Calculated properties

Q: What does r2SCAN+rVV10 give for a surface O atom (bonded to 2 Hf, and to W of the adsorbate; 0.6 Å below the adsorbate-free surface's top heavy atom) beside intact adsorbed WCl6 on hydroxylated monoclinic HfO2(-111), with 2.3 terminal OH and 2.3 bridging OH per nm² (coverage 0.76 per nm²) (remark: at best metastable, as a reacted form is lower; a bond of the surface opens)?
A: The minimum O–Hf bond length is 2.30 angstrom, the max. O-Hf bond distance is 2.65 angstrom and the O(surface)-W(adsorbate) bond distance is 1.85 angstrom.

Q: What does RPBE//rev-vdW-DF2 give for Ni(PF₃)₄ adsorbed on (111)-oriented, Ni/Si-terminated NiSi after predeposition of 7.8 Ni atoms per nm² (periodic surface cell of 1.54 square nanometres) (remark: the same calculation in rev-vdW-DF2 missed its lab check on clean surfaces; an adsorbed state may be short-lived; it binds differently on the clean surface)?
A: The ΔE_ads relative to the clean surface (positive = weaker adsorption) is 0.62 eV.

Q: What does DD-PBE0 on HSE06 geometries give for Ni_C in C [Fd-3m] (charge +1, spin 1/2, about C2v symmetry, nucleus: C with 3 C at 1.51 to 1.52 Å and 1 Ni at 1.78 Å, 1.78 Å from the atom with the most spin, mean of 2 alike)?
A: The A_iso(¹³C) is -6.43 MHz, the anisotropic ¹³C HFC A_aniso (A∥ = A_iso + 2A_aniso) is -1.19 MHz and the ∫(ρ↑ − ρ↓) dV over the atom's Voronoi cell is -0.006 electrons.

Q: What does DD-r2SCAN give for Sr_Zr in monoclinic ZrO₂ [P2₁/c] (spin magnetic moments of 0 and 1 μB in charge states 0 and -1, respectively, metastable in charge state -1) (remark: one charge is never the lowest (negative U); one vibration describes it poorly; from an extrapolated curve; such values missed their lab check)?
A: The HR factor, q = 0, starting at the q = -1 geometry is 41.

Task: estimate the r2SCAN+rVV10//rev-vdW-DF2 result for the reaction Ir(acac)(CO)2(g) + 3/2 N2H4(g) → Ir(s) + 3 HCN(g) + 4 CO(g) + 5 H2(g) (acac: acetylacetonate) (remark: this method missed its lab check, putting depositions too far uphill).
Answer: reaction energy (electronic) 8.96 eV, Gibbs free energy change at 200 °C for gaseous reactants and products each at 1 bar 1.04 eV, Gibbs free energy change at 300 °C for gaseous reactants and products each at 1 bar -0.29 eV and Gibbs free energy change at 400 °C for gaseous reactants and products each at 1 bar -1.63 eV

Q: What does HISS give for C on Ga's site near the interface of Si3N4 on the polar faces of GaN (0.5 Å into the GaN from interface 1, the Ga face, (0001), of GaN against Si3N4) (remark: one site in one model; includes a wider rearrangement of the stack; the same calculation in HSE06 missed its lab check)?
A: The +1/-1 CTL relative to the GaN VBM is 3.27 eV.

Q: What does r2SCAN with semicore states give for an O atom (bonded to 3 Ga and 1 Zn at 1.88 to 2.29 Å) in amorphous phase of In-Ga-Zn-O with 1:2:1 cation stoichiometry (pristine, quenched model 8) (remark: such values missed their lab check; a learned potential made the glass)?
A: The nuclear quadrupole coupling constant C_Q of ¹⁷O is 3.36 MHz.

Task: estimate the PBEsol on r2SCAN+rVV10 geometries result for a polar o-phase (Pca21) Hf₀.₅Zr₀.₅O₂ (111) layer between two grounded Rh (111) contacts (6 cation planes thick, ordered alloy, fcc Rh strained to fit the film, abrupt single-domain model, polarization counted from cubic fluorite, with 1/2 O removed for each outermost cation at its top interface, polarized toward the top interface) (remark: the same calculation in HSE06 missed its lab check).
Answer: n-type SBH (polarization away from the interface) 1.73 eV, electron barrier height for polarization directed toward the interface 1.62 eV, p-type SBH (polarization away from the interface) 2.29 eV and hole barrier height for polarization directed toward the interface 2.40 eV